{"compound": "Si(C4H3O6)(OH)3²⁻ (aq)", "system": "trigonal bipyramidal, singlet, ligand bound by 1 alcohol O and 1 carboxyl O, protonated at alcohol O; ligand, in any protonation state: L-tartrate", "method": "B3LYP-D4/C-PCM with no outer waters", "bond length from Si to the ligand's alcohol O [Å]": 1.680, "Si–O(carboxyl) bond length [Å]": 1.980, "minimum Si–OH bond distance [Å]": 1.674, "max. silicon–hydroxide bond length r(Si–OH) [Å]": 1.702}